With DFT (PBE), we obtain for Al1 Cu1 O2 (P3m1) a mean carrier speed at the Fermi energy of 1.135 10⁵ m/s.
Calculations on Ag1 Au1 Hg2 (Fm-3m) with DFT (PBE) (remark: doubtful) yield a mean carrier speed at the Fermi energy of 11.05 10⁵ m/s.
Calculations on CoFe (R-3m) (-1.5% uniaxial strain along [0001]) with DFT (PBEsol) yield a mean carrier speed at the Fermi energy of 2.695 10⁵ m/s, a largest single-site spin moment (m_max) of 2.380 μ_B, a strain energy per atom of 2.177 meV atom⁻¹ and a uniaxial tensile stress (negative in compression) of -4.097 GPa. When unstrained CoFe (CuZn type, Pm-3m) is measured, the ordered moment is 3 μB (for Fe, ordered state).
Calculations on Ga1 Nb3 (Pm-3m) with DFT (r2SCAN) (remark: doubtful) yield a mean carrier speed at the Fermi energy of 3.265 10⁵ m/s.